Computed values

L12 InAg3, germanium at the indium position (Ge_{In}), 1/8 substitution; PET-MAD-S 1.6 (machine-learned potential); substitution energy 0.76 eV
Si3C2Ge (I-4m2), boron at the carbon position (B_{C}), 1/10 substitution; MACE-MPA-0 (machine-learned potential); substitution energy 0.49 eV
ZnCd2Te3 (P3m1), magnesium at the zinc position (Mg_{Zn}), 1/4 substitution; PBE; substitution energy -0.91 eV
Al8CdCu3 (Cmmm), gold at the copper position (Au_{Cu}) (site 2 of 2), 1/6 substitution; PBE (remark: doubtful: it includes the strain energy of another functional's geometry); substitution energy -0.86 eV
AlGa3As4 (Pmm2), indium at the gallium position (In_{Ga}) (site 2 of 2), 1/12 substitution; LDA; substitution energy 0.36 eV
Pb2SeTe (P-1), phosphorus at the selenium position (P_{Se}), 1/8 substitution; PBEsol (remark: doubtful); substitution energy 1.69 eV
chalcopyrite AlCuSe2 (I-42d), beryllium at the aluminum position (Be_{Al}), 1/8 substitution; LDA; substitution energy 0.77 eV
GaAl2N3 (I4/mmm), oxygen at the nitrogen position (O_{N}) (next to 2 Al and 4 Ga), 1/15 substitution; MACE-MPA-0+D3(BJ) (machine-learned potential); substitution energy -2.34 eV
SiC (R3m), P substituting for Si, under -1% of biaxial strain in the (111) plane, 1 in 16; PBE (remark: doubtful); substitution energy 1.58 eV
A15 Nb3Ge (Pm-3n), As substituting for Ge, 1 in 8; PBE; substitution energy -0.28 eV
SnGeS3Se (C2/m), bromine at the sulfur position (Br_{S}) (next to 1 Ge and 2 Sn), 1/12 substitution; MACE-MPA-0 (machine-learned potential); substitution energy -0.59 eV
Mg2SSe (R3m), indium at the magnesium position (In_{Mg}) (next to 3 S and 1 Se), 1/14 substitution; LAK (remark: doubtful: it includes the strain energy of another functional's geometry); substitution energy 2.53 eV